Simulation summary

compound; space group; system; theory; remark; result; experiment
RhSbAs; P21/c; (100) surface; r2SCAN; -; surface energy 1.07 J/m2; -
Lu₃Ir; Pnma; -; r2SCAN+rVV10; -; "density 12.34 g/cm³; energy above competing phases -7 meV/atom; cohesive energy 5.99 eV/atom; states at Fermi level 0.65 per eV per atom"; -
Zr2CN; R-3m; (10-14) surface; r2SCAN; -; adsorption energy of O by r2SCAN -0.19 eV; -
K4ZnP2; R-3m; (0001) surface; r2SCAN; -; ionization potential 2.49 eV; -
LiGeSbTe₃; P3m1; -; r2SCAN+rVV10; -; "elongation of the equilibrium shape 1; flatness of the equilibrium shape 1.02"; -
MgMnB2O5; P-1; -; r2SCAN; -; "density 3.37 g/cm³; energy above competing phases 0 meV/atom; cohesive energy 6.09 eV/atom"; -
SbAs₃Te₆; Cm; -; PBEsol; -; "density 6.42 g/cm³; energy above competing phases 14 meV/atom"; -
CuIn₃Sb₂Te₂; P4̄m2; temperature: 300; HSE06; -; lattice thermal conductivity along c at 300 K by the Boltzmann equation in HSE06 5.28 W/(m K); -
CuMg₂AlSe₄; Pmn2₁; -; HSE06; -; calculated least direct gap 2.83 eV; -
Bi₂AsSe₂; C2/m; -; r2SCAN+D4; -; "elongation of the equilibrium shape 1.02; flatness of the equilibrium shape 1.8; share of the equilibrium shape on its main form of face 41 %; mean surface energy of the equilibrium shape 0.42 J/m²; formation energy of a 5 nm particle -0.182 eV per atom; sphericity of the equilibrium shape 0.86"; -
L12 Pd3Sn; Pm-3m; (110) surface; r2SCAN+rVV10; -; work function 4.67 eV; -
moganite (silica); -; Ga_Si defect; the study of a defect in HSE06 (with r2SCAN's lattice and size correction); -; "defect's donor level by HSE06, below the conduction-band bottom 7.44 eV; defect's acceptor level by HSE06, above the valence-band top 1.44 eV; defect's deepest level by HSE06, from the nearer band edge 1.44 eV"; -
Cu₈Mn₇FeO₁₆; P1̄; -; r2SCAN+U; the magnetic order is undecided; magnetic moment 0.03 μB/atom; -
Zr2TcTl; Fm-3m; (331) surface; r2SCAN; -; surface energy 1.37 J/m2; -
Cu5Sn2Te7; C2; element: Sn; r2SCAN, calibrated; -; isomer shift of ¹¹⁹Sn 2.18 mm/s; -
strontium azide (Sr(N₃)₂); Fddd; -; r2SCAN; -; volume 14.9 Å³/atom; -
Sr₂MnSbO₆; I4/m; -; HSE06; -; calculated band gap 2.20 eV; -
V₆SiC₃; P2₁/m; -; r2SCAN; -; formation energy -0.55 eV/atom; -
Ge₂Se₃; P3̄1m; -; HSE06; -; calculated band gap 1.30 eV; Ge2Se3 (amorphous): optical gap 1.8 eV
BiCuP2Te6; R-3; -; r2SCAN+rVV10; -; bulk modulus 26 GPa; -
Rh₂CrSn; I4/mmm; -; r2SCAN; -; "density 10.33 g/cm³; energy above competing phases -95 meV/atom; cohesive energy 4.82 eV/atom; states at Fermi level 0.53 per eV per atom"; -
double perovskite Ca₂FeWO₆; -; -; r2SCANh; -; "calculated least direct gap 1.58 eV; calculated band gap with spin-orbit coupling 1.40 eV; density 5.93 g/cm³; energy above competing phases 1 meV/atom"; -
Rb₄AuO₄; I4/m; -; TASK; -; calculated excess of the least direct gap over the band gap in TASK 0.02 eV; -
TiNi6Zn5; P2/m; -; r2SCAN; -; bulk modulus 171 GPa; -